{"compound": "Pd3PtS4", "space_group": "Fmmm", "method": "WC", "remark": "doubtful: it includes the strain energy of another functional's geometry", "ΔE_mix vs. P42/mmc PtS and P42/mmc PdS [meV per atom]": -0.851}